According to GGA-PBEsol, C1 Hf4 N3 (space group Cmmm) (+1% biaxial strain parallel to (100)) has a mean atomic volume of 11.7 Å3/atom.
According to PET-OMat-S (machine-learned potential), Ge5 Si2 Sn1 (space group P3m1) has a mean atomic volume of 24.3 Å3/atom.